AlH3(N(CH3)3) adsorbed on Mo(110) precovered with 2.3 (Cp) per nm², A = 1.75 nm² by rev-vdW-DF2 (remark: it may split as it lands) -> minimum bond length from adsorbed-species aluminum to surface molybdenum 2.57 Å, minimum bond length from adsorbed-species hydrogen to surface molybdenum 1.85 Å, d(Al–N) in the adsorbate 2.06 Å, maximum C–N bond distance in the adsorbate 1.49 Å, maximum Al–H bond distance in the adsorbate 1.80 Å